Simulation summary

| formula | symmetry | system | theory | result |
|---|---|---|---|---|
| Pd3Zr | Pm-3m | - | revTPSS | N(E) within ~0.2 eV of E_F 0.436 states/eV per atom; ⟨v_F⟩ 2.509 10⁵ m/s |
| CuPt5 | Cmmm | - | PBEsol | N(E) within ~0.2 eV of E_F 1.017 states/eV per atom; Hill-averaged shear modulus G_H 88.64 GPa; Young's modulus (Voigt–Reuss–Hill average) 239.7 GPa; isotropic Poisson ratio (VRH) 0.352; longitudinal acoustic velocity (polycrystalline average) 4.417 km/s; polycrystalline transverse sound velocity 2.112 km/s |
| GaMn | P213 | at 15 GPa | HSE06 | N(E) within ~0.2 eV of E_F 0.428 states/eV per atom; near-E_F spin polarization -63.08 %; largest single-site spin moment (m_max) 3.576 μB |
| Co2LuGe2 | I4/mmm | +3% [001] uniaxial strain, lateral dimensions fixed | HSE06 | N(E) within ~0.2 eV of E_F 0.233 states/eV per atom; E_strained − E_unstrained 10.02 meV/atom; uniaxial stress (tension positive) 6.802 GPa |